r2SCAN+SOC run on La2Pd4Zn3In in P-4m2, neutral La interstitial, 30-atom cell, from the pure elements (remark: doubtful: the cell's symmetry or starting geometry may have kept it from a lower structure) finished: defect formation energy = 3.25 eV
MS0 run on monoclinic In8PAs3Sb4 in Pm, No. 6, neutral Vac_Sb (site 4 of 4), 32-atom cell, from the pure elements (remark: doubtful: it includes the strain energy of another functional's geometry) finished: defect formation energy = 2.32 eV